Simulation summary

According to r2SCAN+U+rVV10 shifted to the HSE06 gap, CsMn₂PdBr₈ (No. 2) has a refractive index in the long-wavelength limit of 2.31, an ε_inf of 5.32, a refractive index n (λ = 589 nm) of 2.28, a long-wavelength Δn of 0.107, a birefringence at 589 nm of 0.659 and a photon energy hν at the 1 per micron onset of direct absorption of 1.35 eV.
At the r2SCAN+rVV10 level, CaHfBi₂ (No. 160) shows an optical reflectivity R at 450 nm of 39 %, an optical reflectivity R at 550 nm of 38 %, an optical reflectivity R at 633 nm of 36 % and an optical reflectivity R at 650 nm of 37 %.